{"compound": "intermetallic KMg4Bi3", "space_group": "Cmcm, No. 63", "method": "r2SCAN+rVV10", "volume [Å³/atom]": 31.3}
{"compound": "sodium calcium protactinium fluoride Na2CaPaF9", "space_group": "P4/mmm, No. 123", "method": "r2SCAN", "volume [Å³/atom]": 13.1}
{"compound": "lanthanum platinum silicide La2Pt3Si5", "space_group": "Ibam, No. 72", "method": "r2SCAN", "formation energy [eV/atom]": -1.06}
{"compound": "neodymium tantalum oxide NdTaO4", "space_group": "P21/c, No. 14", "method": "r2SCAN+rVV10", "formation energy [eV/atom]": -3.53}